Simulation summary

Bi2CoMnO6 in R3 by r2SCAN+U, an upper bound -> barrier to reversing the polarisation 37.4 meV per atom